Compound & Symmetry & Case & Theory & Average volume per atom [Å³ per atom] \\
\hline
N2 Ta1 W1 & No. 156 & (11-20) biaxial strain, ε = +2% & GGA-PBE & 12.7 \\